## amorphous Si₄₀O₄₀N₁₈C₁₀H₁₄ cell representing SiOCN with 11 at.% H, reaction Si-O + HBr → Si-Br + H-O of one molecule with one Si-O bond, Si–O scission at a site chosen as representative, 1.61 Å bond, target Si bound to 2 O, 1 N and 1 C, leaving-group O shared by 2 Si with a bridging angle of 152°
r2SCAN+rVV10 results
remark: the glass is a bond-switching model
ZPE correction to the energy of the unreacted molecule next to the bond (relative to the free gas and bare glass): 0.04 eV